| Formula | Case | Theory | Remark | Result |
|---|---|---|---|---|
| t-Hf0.25Zr0.75O2:La (P42/nmc) with 6.25% La on the cation sublattice and 1.56% charge-compensating V_O on the O sublattice | stress-free, one quasi-random Zr23Hf7La2O63 cell | HSE06 on r²SCAN+rVV10 geometries | not checked against measurements | calculated bandgap energy (counting any defect levels) 5.57 eV |
| Ca-substituted Pbca Hf0.75Zr0.25O2 (antipolar orthorhombic), Ca/(all cations) = 3.12%, compensating O vacancy site fraction = 1.56% | stress-free, one quasi-random Hf23Zr8CaO63 cell | HSE06 on r²SCAN+rVV10 geometries | not checked against measurements | calculated bandgap energy (counting any defect levels) 5.48 eV |
| (Sr, Ge) co-doped layered hexagonal AlN with 8.33% Sr and 8.33% Ge on the cation sites, layers held flat | stress-free, one quasi-random Al40Sr4Ge4N48 cell | HSE06 on r²SCAN+rVV10 geometries | this method missed its lab check | calculated bandgap energy (counting any defect levels) 3.23 eV |
| wurtzite AlN with Zn on 12.5% of the cation sites and W on 4.17% of the cation sites | stress-free, one quasi-random Al40Zn6W2N48 cell, uniform polarization reversal through the layered hexagonal structure | HSE06 on r²SCAN+rVV10 geometries | - | calculated bandgap energy (at the transition state) 1.24 eV |
| Be/Sn co-doped rocksalt AlN with 12.5% Be and 12.5% Sn on the cation sites | stress-free, one quasi-random Al36Be6Sn6N48 cell | HSE06 on r²SCAN+rVV10 geometries | this method missed its lab check | calculated bandgap energy (counting any defect levels) 4.53 eV |
| cation–anion co-doped tetragonal Hf0.5Zr0.5O2 (P42/nmc) with Sc on 3.12% of cation sites and F on 1.56% of anion sites | stress-free, one quasi-random Zr16Hf15ScO63F cell | HSE06 on r²SCAN+rVV10 geometries | not checked against measurements | calculated bandgap energy (counting any defect levels) 5.91 eV |
| antipolar orthorhombic (Pbca) Hf0.5Zr0.5O2 with Er on 6.25% of the cation sites and compensating vacancies on 1.56% of the O sites | clamped to the polar phase's (111) plane at 0% biaxial strain, in its own lowest orientation, one quasi-random Hf15Zr15Er2O63 cell | HSE06 on r²SCAN+rVV10 geometries | not checked against measurements; 4f levels left out | calculated bandgap energy (counting any defect levels) 5.05 eV |
| rutile TiO2 codoped with 1 Sb_Ti and 1 N_O per 16 f.u. | lowest arrangement found, stress-free, space group Fmm2 | HSE06 on r²SCAN+rVV10 geometries | not checked against measurements | calculated bandgap energy 3.03 eV |
| antipolar orthorhombic (Pbca) HfO2 with Mg on 6.25% of the cation sites and compensating vacancies on 3.12% of the O sites | clamped to the polar phase's (111) plane at -2% biaxial strain, in its own lowest orientation, one quasi-random Hf30Mg2O62 cell | HSE06 on r²SCAN+rVV10 geometries | not checked against measurements | calculated bandgap energy (counting any defect levels) 5.61 eV |
| non-polar orthorhombic (Pbcn) HfO2 with La on 6.25% of the cation sites and compensating vacancies on 1.56% of the O sites, with the dopants filling adjacent cation planes in turn, normal to the polar phase's b axis | stress-free, Hf30La2O63 cell | r2SCAN | not checked against measurements | calculated bandgap energy (counting any defect levels) 4.01 eV |
| antipolar orthorhombic (Pbca) ZrO2 with N on 1.56% of the anion sites and Cl on 1.56% of the anion sites | stress-free, Zr32O62NCl cell | r2SCAN | not checked against measurements | calculated bandgap energy (counting any defect levels) 3.98 eV |
| polar orthorhombic (Pca21) Hf0.5Zr0.5O2 with Gd on 12.5% of the cation sites and compensating vacancies on 3.12% of the O sites | clamped to the polar phase's (111) plane at 0% biaxial strain, in its own lowest orientation, one quasi-random Hf14Zr14Gd4O62 cell | r2SCAN | not checked against measurements; 4f levels left out | calculated bandgap energy (counting any defect levels) 4.18 eV |
| neodymium-doped ZrO2 in the polar Pca2_1 phase, Nd on 6.25% of cation sites with compensating V_O on 1.56% of O sites | (111) film at 0% biaxial strain, one quasi-random Zr30Nd2O63 cell, uniform polarization reversal with the polar and spacer layers swapping roles | HSE06 on r²SCAN+rVV10 geometries | 4f levels left out | calculated bandgap energy (at the transition state) 5.04 eV |
| antipolar orthorhombic (Pbca) HfO2 with La on 6.25% of the cation sites and Ta on 6.25% of the cation sites | clamped to the polar phase's (001) plane at +2% biaxial strain, in its own lowest orientation, one quasi-random Hf28La2Ta2O64 cell | HSE06 on r²SCAN+rVV10 geometries | not checked against measurements | calculated bandgap energy (counting any defect levels) 5.09 eV |
| t-Hf0.25Zr0.75O2:Ba (P42/nmc) with 3.12% Ba on the cation sublattice and 1.56% charge-compensating V_O on the O sublattice | stress-free, one quasi-random Zr24Hf7BaO63 cell | LDA | not checked against measurements | calculated bandgap energy (counting any defect levels) 3.89 eV |
| rock salt Al0.75Sc0.25N with As on 8.33% of the anion sites | stress-free, one quasi-random Al36Sc12N44As4 cell | HSE06 on r²SCAN+rVV10 geometries | this method missed its lab check | calculated bandgap energy (counting any defect levels) 1.81 eV |